DFT results

PBE gives CsCl-type MnHg (Pm-3m, no. 221) (remark: not the ground state) a DOS within ~0.2 eV of EF of 0.845 states/eV per atom, an average Fermi velocity of 4.104 10⁵ m/s, a spin polarization around the Fermi energy of -62.21 % and a maximum local spin moment of 3.777 Bohr magnetons. Experimentally, MnHg (Pm-3m) has an ordered moment of 3.7 μB (powder, for Mn, neutron diffraction).

PBEsol predicts that orthorhombic PdNiSn2 (Pmc2_1, no. 26) has a DOS within ~0.2 eV of EF of 0.305 states/eV per atom.

PBEsol gives rhombohedral TaGe2Sb (R3m, no. 160) (+2% biaxial strain in the (0001) plane) a DOS within ~0.2 eV of EF of 0.524 states/eV per atom, an average Fermi velocity of 3.713 10⁵ m/s, a strain energy Es of 5.887 meV atom⁻¹ and an average in-plane stress (σxx + σyy)/2 (tensile > 0) of 2.451 GPa.

AM05 gives Hf2VWMn4 (R-3m) (on the lattice of Ti2VWMn4) a DOS within ~0.2 eV of EF of 0.589 states/eV per atom.

revPBE predicts that a sheet of WV2S6 has a DOS within ~0.2 eV of EF of 0.478 states/eV per atom, a spin polarization around the Fermi energy of 8.45 % and a maximum local spin moment of 0.489 Bohr magnetons.

revPBE predicts that hexagonal NbP (P-6m2, no. 187) has a DOS within ~0.2 eV of EF of 0.265 states/eV per atom, an average Fermi velocity of 3.078 10⁵ m/s and an energy relative to the I41md phase of 8.62 meV atom⁻¹.

SCAN predicts that rhombohedral ScSbSe2Te (R3m, no. 160) (remark: doubtful) has a DOS within ~0.2 eV of EF of 0.091 states/eV per atom.

PBE gives a freestanding sheet of HfZrSe2Te2 (remark: doubtful) a DOS within ~0.2 eV of EF of 0.171 states/eV per atom.

LDA predicts that cubic VFeNiGe (F-43m, no. 216) has a DOS within ~0.2 eV of EF of 1.389 states/eV per atom, an average Fermi velocity of 1.388 10⁵ m/s, a spin polarization around the Fermi energy of -34.65 % and a maximum local spin moment of 0.569 Bohr magnetons.

PBEsol gives delta-NbN (remark: doubtful) a DOS within ~0.2 eV of EF of 0.431 states/eV per atom.

WC predicts that trigonal In3Te2S (P-3m1, no. 164) (-0.75% biaxial strain in the (0001) plane) has a DOS within ~0.2 eV of EF of 0.420 states/eV per atom.

optB88-vdW gives Pb2HfNbO6 (P4/mmm) (+1.5% biaxial strain in the (001) plane, other dimensions held) a DOS within ~0.2 eV of EF of 0.404 states/eV per atom and an average in-plane stress (σxx + σyy)/2 (tensile > 0) of 5.705 GPa.

LDA predicts that monoclinic AlVAs2I2 (Cm, no. 8) (-4.5% uniaxial strain along [010], other dimensions held) has a DOS within ~0.2 eV of EF of 0.514 states/eV per atom and a maximum local spin moment of 0.000 Bohr magnetons.

AM05 predicts that monoclinic Mn3FeP4 (Pm, no. 6) (+1.5% biaxial strain in the (010) plane) has a DOS within ~0.2 eV of EF of 0.830 states/eV per atom, a spin polarization around the Fermi energy of -36.92 % and a maximum local spin moment of 1.337 Bohr magnetons.

PBE predicts that cubic LiMgPdCd (F-43m, no. 216) has a DOS within ~0.2 eV of EF of 0.371 states/eV per atom, an average Fermi velocity of 9.292 10⁵ m/s, an arithmetic mean of the Voigt and Reuss shear moduli of 23.35 GPa, a Young's modulus E in the Hill approximation of 62.70 GPa, an elastic constant C11 of 77.00 GPa and an elastic constant C12 of 61.06 GPa.

PBE gives HfTiSi4 (Amm2) a DOS within ~0.2 eV of EF of 0.223 states/eV per atom.